First-principles data

crystal, method, remark, 298 K reaction enthalpy [eV]
"Ru(s) formation from RuO4(g) and 8 N2H4(g) with 12 H2(g), 8 N2(g) and 4 H2O(g) as by-products", ωB97M-V with measured sublimation enthalpies, this method missed its lab check, -15.79